DFT results

When the (10-10) surface plane of hexagonal Sn2MnY6 (No. 189) (film 7.0 angstroms in thickness) is calculated with optB88-vdW, the net magnetic moment is 0.04 μB/atom. We ran HSE06 hybrid DFT on the (001) surface plane of tetragonal PtCo (No. 129) (film 7.2 angstroms in thickness) (remark: doubtful: the cells may be in different spin or electronic states, so their differences needn't come from the stated change) and found that its net magnetic moment is 1.18 μB/atom. We ran r2SCAN meta-GGA on monoclinic RuNaF6 (No. 5) and found that its net magnetic moment is 0.38 μB/atom. We ran HISS on an isolated sheet of monoclinic Sn3VSSe7 (No. 6) (2-layer) and found that its net magnetic moment is 0.08 μB/atom.